According to r²SCAN+U, Ni₂P₅O₁₅ (P2/c) (at 300 K) has a cubic forces at classical thermal displacements percent of harmonic of 15, a four phonon percent of heat carrying phonons scattering of 25 and a tunnelling percent of conductivity of 28.